At the DFT (r2SCAN) level, IrHf2Si2 (P4/mbm) shows a formation energy per atom of -1.05 eV/atom. According to DFT (PBEsol), Ir5Mo (Cmmm) has a formation energy per atom of -0.21 eV/atom. At the DFT (r2SCAN) level, NaHgS (C2/m) shows a formation energy per atom of -0.74 eV/atom. According to TM, silver antimony selenide (P4mm) (remark: doubtful: it includes the strain energy of another functional's geometry) has a formation energy per atom of -0.14 eV/atom. Experiment gives AgSbSe2 (Fm-3m) a formation enthalpy of -91 kJ/mol, or -0.236 eV/atom (298 K, EMF). At the LAK level, BaSrYSbO6 (I-4) (remark: doubtful: it includes the strain energy of another functional's geometry) shows a formation energy per atom of -3.02 eV/atom. At the PET-OMat-S (machine-learned potential) level, MoNb3Ti2C4 (P3m1) shows a formation energy per atom of -0.39 eV/atom. According to DFT (PBEsol), Ta2Bi2PbO9 (I4/mmm) has a formation energy per atom of -2.14 eV/atom. At the hybrid DFT (HSE06) level, ordered InP0.375Sb0.625 (C222) (remark: doubtful: it includes the strain energy of another functional's geometry) shows a formation energy per atom of 0.09 eV/atom. According to hybrid DFT (HSE06), NbRb3Se3Te (Cc) has a formation energy per atom of -1.16 eV/atom. According to optB88-vdW, InSbTe2 (R3m) (remark: doubtful: it includes the strain energy of another functional's geometry) has a formation energy per atom of -0.16 eV/atom. At the MS-PBEl level, SnCoAl2 (P63/mmc) (remark: doubtful: it includes the strain energy of another functional's geometry) shows a formation energy per atom of -0.09 eV/atom. At the PET-OMAD-S (machine-learned potential) level, Y4ZrN5 (I4/m) shows a formation energy per atom of -1.92 eV/atom.